Simulation summary

We ran optB86b-vdW on HfPt3K2S6 (space group R-3m) and found that its cell volume per atom is 22 Å³ per atom.

We ran r2SCAN meta-GGA on RuNiTa2B4 (space group Cm) and found that its cell volume per atom is 10 Å³ per atom.

When Bi8TiF6 (space group P21/m) (gap: HSE06, wavelength: 193, thickness: 500) is calculated with r2SCAN meta-GGA, the calculated Kane parameter E_p for the transition across the lowest direct bandgap is 0.03 eV.

We ran r2SCAN meta-GGA on GaCo4Fe3 (space group R-3m) and found that its shear elastic modulus is 115 GPa and its Young's modulus of elasticity is 292 GPa.